First-principles data

zinc-blende InP (F-43m) / mBJ / calculated width of the largest electronic gap close to EF: 1.622 eV / calculated energy of the lowest unoccupied state relative to the highest occupied state: 1.622 eV [expt.: band gap = 1.35 eV (cubic (-43m))]
Cd2SeTe (R3m, #160) / DFT (r2SCAN) / a-axis lattice constant: 4.490 Å / length of lattice vector c: 22.00 Å
Al3GaP4 (Cm), (010) surface, 7.7 Å film / DFT-PBEsol / EA: 4.0 eV
rhombohedral barium metatitanate, point defect Fe_Ti, 1 in every 7 substituted / AM05 (remark: doubtful: it includes the strain energy of another functional's geometry) / substitution energy: 6.7 eV
Na5Cl3Br2 (C2/m, #12) / MACE-MPA-0+D3(BJ) (machine-learned potential) / G_VRH: 15.12 GPa / aggregate Young's modulus Y (VRH): 37.27 GPa
2H-copper scandium oxide(11-20) surface, 6.4 Å thick film / DFT-PBE / EA: 1.8 eV
Mg3Zn2O5 (R-3m, #166), point defect In_Mg (site 2 of 2), 1 in every 12 substituted / DFT-PBE / a-axis lattice constant: 3.069 Å / length of lattice vector c: 37.49 Å / mean distance between the dopant and its 6 nearest neighbours: 2.205 Å / ΔV_atom/V_atom: 3.653 %
NbWS2Se2, sheet / GFN1-xTB (tight binding) / electronic DOS in a window of about ±0.4 eV centered on the Fermi energy: 0.572 states/eV per atom
ilmenite-type cadmium metastannate / MACE-MPA-0 (machine-learned potential) / enthalpy of formation: -1.6 eV atom⁻¹
ZrPtGe(110) surface (F-43m, #216), 10.8 Å thick film / hybrid DFT (HSE06) / ionization energy: 4.2 eV
WMoO6 (Amm2, #38) / DFT-PBE (remark: doubtful: it includes the strain energy of another functional's geometry) / enthalpy of formation: -2.0 eV atom⁻¹
germanium(II) selenide (GeSe), isolated sheet / LAK / EA: 3.1 eV
dipotassium triselenide (K2Se3) (Cmc2_1, #36), (110) surface, 6.0 Å thick film / HSE06@PBE / calculated band gap Eg: 2.3 eV
R-manganese(IV) oxide(001) surface, 9.3 Å thick film / PW91 (remark: not the ground state) / net magnetization: 1.0 μ_B/atom
In2GaAlO6 (P-6m2, #187), point defect Ga_i^{×}, 30-atom supercell, elemental reference states / DFT-PBE / formation energy: 4.4 eV
Tc3Ni (Pm-3m) / DFT-PBEsol / mass density: 11.23 g/cc / mean nearest-neighbor separation: 2.642 Å / a-axis lattice constant: 3.736 Å / average distance from Tc to its 12 nearest neighbors: 2.642 Å / average distance from Ni to its 12 nearest neighbors: 2.642 Å
Ge2BiSbTe2Se3 (Cm, #8) / PET-MAD-S 1.6 (machine-learned potential) / volume: 30 Å3/atom
Sn2S2SeTe (P3m1, #156), point defect As_Te, 1 in every 4 substituted / PBE+D3(BJ) / a-axis lattice constant: 3.756 Å / length of lattice vector c: 12.28 Å / mean distance between the dopant and its 3 nearest neighbours: 2.703 Å / ΔV_atom/V_atom: -1.147 %
ZrTi2N3(100) surface (C2/m, #12), 6.5 Å thick film / DFT (LDA) (remark: doubtful: it includes the strain energy of another functional's geometry) / surface energy σ: 1.6 J/m²
In2Ga2AlP5(11-20) surface (R3m, #160), 7.9 Å thick film / DFT (r2SCAN) / ionization energy: 5.6 eV
3R-moly disulfide, isolated sheet, 1L / DFT (LDA) / EA: 4.3 eV [expt.: MoS2 (P63/mmc): electron affinity = 4 eV]
InTeI (P2_1/c, #14) / HSE06@PBE / calculated Eg (direct): 1.812 eV
Heusler-type trimanganese silicide / DFT (r2SCAN) / net magnetization: 1.7 μ_B/atom
strontium difluoride (SrF2), (110)-cut slab, around 8 Å in thickness / r²SCAN+SOC / EA: 0.5 eV
ZrPtSSe3 (P3m1, #156), point defect N_S, 1 in every 4 substituted / LAK / electronic DOS in a window of about ±0.4 eV centered on the Fermi energy: 0.171 states/eV per atom
NbSi2C3(11-20) surface (P3m1, #156), 7.9 Å thick film / DFT (r2SCAN) / electronic DOS in a window of about ±0.2 eV centered on the Fermi energy: 0.199 states/eV per atom
FeNiB2(100) surface (Pmn2_1, #31), 9.2 Å thick film / DFT-PBEsol (remark: doubtful) / E_vac − EF: 5.2 eV
tetragonal LaOF (P4/nmm), neutral La interstitial, 24-atom cell / DFT-PBEsol / greatest distance moved by any host atom: 0.279 Å
CdMnS2 (R3m, #160), point defect In_Mn, 25% In doping / PBEsol+U (remark: doubtful: the moment doesn't fit the electron count, so bands are partly filled on this k-mesh) / total spin magnetic moment of the cell: 14.49 μB / largest local spin magnetic moment μ_spin: 4.417 μB
SbGaSe2Te (R3m), Bi substituting for Sb, 1 in 7 / PBE+D3 / electronic DOS in a window of about ±0.4 eV centered on the Fermi energy: 0.183 states/eV per atom
BaAg2TiSe4(010) surface (I222, #23), 11.2 Å thick film / DFT-PBEsol / mean nearest-neighbor separation: 2.539 Å / height difference between the highest and lowest nuclei in the film: 10.84 Å / separation of the closest pair of atoms: 2.379 Å
Hf2ZrSe3Te3 (Cm) / r²SCAN+rVV10 / electronic DOS in a window of about ±0.4 eV centered on the Fermi energy: 0.167 states/eV per atom